tetragonal SnO₂ (P42/mnm) doped with 5.7×10²⁰ cm⁻³ Mo (2.08% of the Sn sites) (neutral dopants in a periodic supercell, undoped r2SCAN lattice parameters, without SOC) was studied in LAK on r2SCAN geometries (remark: not checked against measurements), where its mean energy of the second-lowest minority-spin Mo d level in the conduction band (above the valence band edge) equals 4.65 eV, its bottom of the second-lowest minority-spin Mo d level in the conduction band (above the valence band edge) equals 4.53 eV, its top of the second-lowest minority-spin Mo d level in the conduction band (above the valence band edge) equals 4.74 eV, its filling of the second-lowest minority-spin Mo d level in the conduction band equals 0.0 % and its share on Mo of the second-lowest minority-spin Mo d level in the conduction band equals 54 %.

SnO₂:Mo (P42/mnm, 4.17% of the Sn sublattice, [Mo] = 1.1×10²¹ cm⁻³) (neutral dopants in a periodic supercell, undoped r2SCAN lattice parameters, without SOC) was studied in LAK on r2SCAN geometries (remark: not checked against measurements), where its mean energy of the second-lowest minority-spin Mo d level in the conduction band (above the valence band edge) equals 4.73 eV, its bottom of the second-lowest minority-spin Mo d level in the conduction band (above the valence band edge) equals 4.44 eV, its top of the second-lowest minority-spin Mo d level in the conduction band (above the valence band edge) equals 4.86 eV, its filling of the second-lowest minority-spin Mo d level in the conduction band equals 0.0 % and its share on Mo of the second-lowest minority-spin Mo d level in the conduction band equals 60 %.

Within r²SCAN, tetragonal SnO₂ (P42/mnm) doped with 8.6×10²⁰ cm⁻³ Mo (3.12% of the Sn sites) (neutral dopants in a periodic supercell, undoped r2SCAN lattice parameters, without SOC) (remark: not checked against measurements; dopant states pin the Fermi level, so the carrier count is an estimate) is found to have a mean energy of the second-lowest minority-spin Mo d level in the conduction band (above the valence band edge) of 4.27 eV, a bottom of the second-lowest minority-spin Mo d level in the conduction band (above the valence band edge) of 4.20 eV, a top of the second-lowest minority-spin Mo d level in the conduction band (above the valence band edge) of 4.36 eV, a filling of the second-lowest minority-spin Mo d level in the conduction band of 0.0 % and a share on Mo of the second-lowest minority-spin Mo d level in the conduction band of 65 %.